Computed values

Sn<sub>2</sub>SeTe (space group R-3m); DFT-PBE; volume 30.3 Å³ per atom
FeMnNi (space group Fmm2), uniaxial [100] strain of -1%; DFT-PBE; longest distance from Fe to its first shell of neighbours 2.534 Å; mean transverse strain 0.365 %
MgMnSSe (space group R3m); DFT-PBEsol (remark: not the ground state); largest spin moment on one atom 4.234 μB; hole mass (harmonic mean over directions) 0.606 m_e
CdHgZn<sub>2</sub>S<sub>4</sub> (space group P3m1), -3% (0001) biaxial strain; DFT-PBEsol; electron effective mass 0.09 electron masses
YScN<sub>2</sub> (space group Cm); PET-MAD-S 1.6+D3(BJ) (machine-learned potential); formation energy -2.13 eV per atom
BaSrTi<sub>2</sub>O<sub>6</sub> (space group I4mm), +2% [100] uniaxial strain, lateral dimensions fixed; PET-OMAD-S+D3(BJ) (machine-learned potential); energy relative to the unstrained cell 4.907 meV/atom; uniaxial stress, positive in tension 6.394 GPa
Y<sub>2</sub>ScGaN<sub>4</sub> (space group Cm); DFT-PBEsol; formation energy -1.37 eV per atom
Ba<sub>3</sub>ZrTi<sub>2</sub>O<sub>9</sub> (space group Pmm2), at 3 GPa; DFT-PBE; computed smallest direct gap 2.510 eV
Mo<sub>3</sub>CrN<sub>4</sub> (space group P-3m1), ordering with P3m1 symmetry, 12% of pairs unlike; DFT-r2SCAN; density of states within about 0.4 eV of the Fermi level 0.553 states/eV per atom
Sb<sub>2</sub>RuAlO<sub>6</sub> (space group C2/m), at 6 GPa; DFT-PBEsol; density of states within about 0.2 eV of the Fermi level 0.346 states/eV per atom; spin polarisation near the Fermi level -15.89 %
Sn4Se3S3Te2, sheet; DFT (LDA); density of states within about 0.2 eV of the Fermi level 0.236 states/eV per atom
GaAlN<sub>2</sub> (space group Pmc2<sub>1</sub>), uniaxial [010] strain of -2%; DFT-PBEsol; volume 10.8 Å³ per atom